Task: estimate the DFT (r2SCAN) result for orthorhombic InZnSc3 (#63).
Answer: formation energy -0.37 eV/atom